DFT results

crystal, space group, theory, remark, energy of formation [eV per atom]
strontium rhodium platinum nitride (Sr2RhPtN), P4/mmm, LDA, doubtful: it includes the strain energy of another functional's geometry, -0.68
S2Sc2Se, Immm, GAM, doubtful: it includes the strain energy of another functional's geometry, -1.40
tungsten phosphide (WP2), C2/m, SCAN+rVV10, doubtful: it includes the strain energy of another functional's geometry, -0.34
Al2Cu2SSe3, C2, PBEsol, -, -0.66